Calculated properties

sapphire (Al2O3), complex of substitutional Hf on the Al site and a H interstitial defect, charge-state-specific ground-state geometry by hybrid DFT (HSE06) (remark: the supercell may bias an open shell's anisotropy; not checked against measurements) -> slope of the formation energy with tensile biaxial strain in the (001) plane (charge -1, Fermi level at the valence band top) -588 meV/%, slope of the formation energy with tensile strain under uniaxial stress along [100] (charge -1, Fermi level at the valence band top, minimum over orientations) -227 meV/%, slope of the formation energy with tensile strain under uniaxial stress along [100] (charge -1, Fermi level at the valence band top, maximum over orientations) -195 meV/%
monoclinic HfO2 (P21/c), Sr on Hf's site next to W on Hf's site, in its lowest form at each charge by DFT (r2SCAN) (remark: the supercell may bias an open shell's anisotropy; not checked against measurements) -> slope of the formation energy with tensile biaxial strain in the (001) plane (charge -1, Fermi level at the valence band top) -209 meV/%, slope of the formation energy with tensile strain under uniaxial stress along [100] (charge -1, Fermi level at the valence band top) -103 meV/%
monoclinic Ga2O3, complex of substitutional Ti on the Ga site and a missing Ga atom, charge-state-specific ground-state geometry by DFT (r2SCAN) (remark: the supercell may bias an open shell's anisotropy; not checked against measurements) -> slope of the formation energy with tensile biaxial strain in the (001) plane (charge 0) 149 meV/%, slope of the formation energy with tensile strain under uniaxial stress along [100] (charge 0) 9 meV/%
α-quartz SiO2 (P3221), Sn on Si's site next to interstitial H, in its lowest form at each charge by DFT (r2SCAN) (remark: the supercell may bias an open shell's anisotropy; not checked against measurements) -> slope of the formation energy with tensile biaxial strain in the (001) plane (charge 0) -137 meV/%, slope of the formation energy with tensile strain under uniaxial stress along [100] (charge 0, minimum over orientations) -74 meV/%, slope of the formation energy with tensile strain under uniaxial stress along [100] (charge 0, maximum over orientations) -24 meV/%
rutile SnO2 (P42/mnm), substitutional Co on the Sn site, charge-state-specific ground-state geometry by DD-r2SCAN (remark: the spin is unsure; the supercell may bias an open shell's anisotropy; not checked against measurements) -> slope of the formation energy with tensile biaxial strain in the (001) plane (charge +1, Fermi level at the valence band top) 169 meV/%, slope of the formation energy with tensile strain under uniaxial stress along [100] (charge +1, Fermi level at the valence band top) 34 meV/%
monoclinic ZrO2, complex of substitutional Cl on the O site and substitutional Nb on the Zr site, charge-state-specific ground-state geometry by hybrid DFT (HSE06) (remark: the supercell may bias an open shell's anisotropy; not checked against measurements) -> slope of the formation energy with tensile biaxial strain in the (001) plane (charge 0) -227 meV/%, slope of the formation energy with tensile strain under uniaxial stress along [100] (charge 0) -17 meV/%